{"formula": "Bi₂BrCl", "sg": "No. 12", "xc": "DFT (r2SCAN)", "highest Bi-209 NQR transition frequency [MHz]": 279.9}
{"formula": "CoIrB2", "sg": "P-6m2", "xc": "DFT (PBEsol)", "phonon-limited resistivity along the most conductive direction at 300 K [μΩ-cm]": 6.78, "resistivity anisotropy ρ_max/ρ_min": 1.52, "Ziman resistivity ρe-ph at T = 77 K [μΩ-cm]": 1.00, "phonon-limited temperature coefficient of resistivity α (300 K) [% per K]": 0.416, "electron momentum relaxation time at 300 K (Drude model) [fs]": 28.1, "PBEsol plasma energy [eV]": 4.45}
{"formula": "AlLi₂Sr", "sg": "No. 225", "xc": "PBEsol with the coupling to phonons", "γ [mJ/(mol K²)]": 15.68}
{"formula": "CaLi₂Zn", "sg": "No. 225", "xc": "DFT (r2SCAN)", "enthalpy of formation [eV atom⁻¹]": -0.03}